Simulation summary

- CrW₈ (R3̄, No. 148): DFT (r2SCAN) formation energy 0.07 eV/atom
- HgSnS (P21/m): r2SCAN+rVV10 formation energy E_f of the most favorable swap defect between two different elements 0.50 eV